[LAK on r2SCAN geometries] InGaZnO4 in the amorphous phase, In atom (bonded to 5 O; 3.89 Å from the defect) at an O vacancy holding one H (charge -1; as H on metal; the missing O was bonded to 1 In, 2 Ga and 1 Zn; nearest metals Ga at 1.8 Å, Ga at 2.1 Å, In at 2.3 Å, Zn at 2.4 Å and In at 3.7 Å) (remark: such values missed their lab check, which had only other elements; a learned potential made the glass; metals trap two of the electrons, and in HSE06 such forms are almost never as stable as charge +1): quadrupole coupling constant C_Q of ¹¹⁵In = -302 MHz